DFT results

In2 N1 Ti2 in No. 166, point defect N_i^{×}, supercell of 35 atoms; HSEsol; mean density of states in a window of roughly ±0.4 eV centred on EF: 0.342 states/eV per atom
Fe1 Gd1 Si1 in No. 129; GGA-PBEsol; mean density of states in a window of roughly ±0.4 eV centred on EF: 0.925 states/eV per atom; spin polarization near EF: -5.12 %; maximum atom-resolved spin moment: 7.061 μ_B
Pt6 Ti1 V1 in No. 123, point defect Ta_V, substituted fraction x = 1/4; mBEEF; mean density of states in a window of roughly ±0.4 eV centred on EF: 0.542 states/eV per atom; spin polarization near EF: 39.61 %; net magnetic moment of the simulation cell (spin only): 5.82 μ_B; maximum atom-resolved spin moment: 1.957 μ_B
B6 V2 W1 in No. 191; SCAN; mean density of states in a window of roughly ±0.4 eV centred on EF: 0.405 states/eV per atom